Simulation summary

We ran r2SCAN+rVV10//rev-vdW-DF2 on the surface reaction SiHF_ads → SiF_ads + H_ads on single-crystal Rh(211) (remark: the same calculation in rev-vdW-DF2 missed its lab check; the slab's lower magnetic state isn't used) and found that its activation energy (E_a) relative to the adsorbed reactant state is 0.10 eV.
When a neutral B atom on C's site in H-covered 4H-SiC(0001) (0.98 nm² supercell) is calculated with HSE06-D3(BJ)//r2SCAN+rVV10 (remark: r2SCAN+rVV10 missed its lab check), the ΔE_seg(L6→L2), negative for favourable segregation is -0.07 eV and the segregation energy from the sixth to the fourth atomic layer, negative if favourable is 0.02 eV.